First-principles data

Within ωB97M-V//ωB97X-D3(BJ), the gas-phase RuCl2(CO)3···Si2H6 adduct formed prior to ligand exchange to RuHCl(CO)3 and SiH3SiH2Cl (singlet) (remark: not checked against measurements) is found to have a ΔH_298 with respect to the isolated reactants of -84.1 kJ/mol. Within r2SCAN meta-GGA, CaNi4Sn2 (I4/mcm) (r2SCAN structure) is found to have a mean Fermi velocity vF of 3.90 ×10⁵ m/s. A Ga atom (bonded to 4 O at 1.85 to 1.91 Å) in InGaZnO4 (amorphous, low density, 5.24 g/cm³) (defect-free, quenched sample 5) was studied in r²SCAN with semicore states (remark: such values missed their lab check; a learned potential made the glass), where its ⁷¹Ga quadrupole coupling constant (C_Q) equals 14.6 MHz. Within PBEsol ΔSCF on r²SCAN+rVV10 geometries, an N atom (bonded to H, C and Si, and to Al of the surface; one of 2 alike) of intact adsorbed SiH2(NHtBu)2 on bare α-Al2O3(0001) (coverage 0.73 per nm²) (remark: not checked against measurements; partly dissociated, with a bond stretched by over 18%; a bond of the surface opens) is found to have a core-level N 1s binding-energy shift (relative to N bonded to H, C and Si in gaseous SiH2(NHtBu)2) of -0.10 eV. Within r2SCAN meta-GGA, a Zn atom (bonded to 4 O; 2.69 Å from the defect) at an O vacancy (charge +2; the missing O was bonded to 3 In and 2 Zn; nearest metals In at 2.0 Å, In at 2.4 Å, Zn at 2.5 Å, Zn at 2.7 Å and In at 2.7 Å) in amorphous In-Zn oxide (In:Zn = 1:1) (remark: such values missed their lab check; a learned potential made the glass) is found to have a ⁶⁷Zn NQCC (C_Q) of -18.6 MHz and an EFG tensor asymmetry of 0.37. The O atom (of those within 4 Å) whose 1s level changes most at an O vacancy (charge +2) in non-crystalline In–Ga–Zn oxide with [In]:[Ga]:[Zn] = 3:1:1 was studied in LAK with a full core hole on r²SCAN geometries (remark: such values missed their lab check; a learned potential made the glass; some sites aren't minima in HSE06; some sites include a lasting rearrangement of the glass), where its chemical shift of the O K-edge NEXAFS onset from the same atom's defect-free value, mean across 16 sites equals -0.16 eV, its chemical shift of the O K absorption edge onset relative to the same atom with no defect (bottom of the range over 16 sites) equals -0.78 eV, its displacement of the oxygen K-edge absorption threshold energy from the same atom's defect-free value, maximum over 16 sites equals 0.34 eV, its 1σ scatter of the energy shift of the O K-edge XAS onset over 16 sites equals 0.33 eV, its O K-edge XANES onset energy shift with respect to the same atom in the defect-free host, averaged over the 3 sites where the absorber is bonded to 2 In and 1 Ga equals 0.01 eV and its shift of the onset of the O K-edge absorption (relative to the same atom without the defect, mean over the 3 sites where it's bonded to 3 In) equals -0.20 eV. Within B3LYP-D4/C-PCM, the second transition state for Si–Ge bond breaking in SiGe wet etching by aqueous F⁻ (cluster model Si(GeH3)(OH)2-GeH3) (3 further explicit waters, etchant at 1 mol/L, associative path; at this point: Si-Ge breaks) is found to have a Si–Ge_LG distance (LG: leaving group) of 2.944 Å and an imag. freq. (abs. value) of 64 cm-1. Within r2SCAN meta-GGA, an O atom (bonded to 3 In; 3.03 Å from the defect) at interstitial H (charge -1; as H on metal; nearest metals In at 1.9 Å, In at 2.0 Å, In at 2.9 Å, In at 3.0 Å and In at 3.2 Å) in glassy In2O3 (remark: such values missed their lab check; a learned potential made the glass; usually not the lowest form at this charge) is found to have a C_Q (e²qQ/h) of ¹⁷O of 5.92 MHz and an EFG tensor asymmetry of 0.79. Within ωB97M-V/SMD//B3LYP-D4, the solution-phase reaction H2O2 + Ge(OH)3(OGeH3) → Ge(OH)3(OOH) + GeH3(OH) (solvent: water) (undissociated molecules at 1 mol/L in pure water, no explicit solvent) (remark: checked against only a few measurements) is found to have a free-energy change ΔG from reactants to products at 25 °C of 20.0 kJ/mol and an electronic energy of reaction of 23.4 kJ/mol. Within HISS, a vacancy on the gallium sublattice in β-gallium oxide (C2/m, monoclinic) (on the Ga site with 4 O neighbours at a mean 1.84 Å, net spin 1 μB at charge -2 and 0 μB at charge -3, in a metastable form at charge -2) (remark: one charge is never the lowest (negative U); such values missed their lab check) is found to have a PL band width W(0 K) for electron capture by the -2 state of 0.59 eV. a metal-ferroelectric-metal stack of (001)-oriented P4mm PbTiO3 and V(001) electrodes at zero bias (16 cation planes thick, ending in TiO2 below and PbO above, bcc V strained to fit the film, abrupt single-domain model, polarized away from the top interface) was studied in RPBE on r²SCAN+rVV10 geometries (remark: not checked against measurements; the electrode is strained by up to 7.9%; sensitive to the k-mesh; carriers spilled into the film in r2SCAN+rVV10, so barriers and fields reflect a pinned band edge, not the interface), where its out-of-plane electric field in the film (negative when opposite to the polarization) equals -1.0 MV/cm. Tetrakis(dimethylamido)hafnium adsorbed on a full inhibitor layer of (dimethylamino)trimethylsilane (bound by SiMe3(NMe2) → SiC5H14N* + ½ H2; 2.0 per nm²) on bare W(110) (1.48 nm² cell, gas at 10 Pa) was studied in transition-state theory on rev-vdW-DF2//r²SCAN+rVV10 (remark: not checked against measurements; with estimated vibrations), where its log10 of the equilibrium site occupancy (fraction of sites) by the intact molecule at 250 °C, neglecting reactions equals -10.6.